First-principles data

rev-vdW-DF2//r²SCAN+rVV10 predicts that a neutral As atom on N's site in clean GaN(11-20) (1.14 nm² cell) (remark: r2SCAN+rVV10 missed its lab check) has an energy change on moving the solute from the fifth atomic layer to the top atomic layer (negative if favourable) of -3.50 eV, a segregation energy E(atomic layer 2) − E(atomic layer 5) of -0.60 eV, a third-atomic-layer segregation energy referenced to the fifth atomic layer (negative if exothermic) of -0.30 eV and an E_seg(5→4) (negative = favourable) of -0.08 eV. RPBE//r²SCAN+rVV10 gives a neutral N atom on C's site in H-covered diamond(110) (1.07 nm² cell) (remark: r2SCAN+rVV10 missed its lab check; a carrier lies partly on the slab's underside; its electronic state is in doubt; the deep dopant isn't neutral, so it depends on that reference) an energy change on moving the solute from the fifth atomic layer to the top atomic layer (negative if favourable) of -0.43 eV, a segregation energy E(atomic layer 2) − E(atomic layer 5) of -0.09 eV, a third-atomic-layer segregation energy referenced to the fifth atomic layer (negative if exothermic) of -0.04 eV, an E_seg(5→4) (negative = favourable) of -0.01 eV and a segregation energy from the fifth atomic layer to the top atomic layer, with that site's H gone to the gas as ½ H2 (negative if favourable) of -2.55 eV.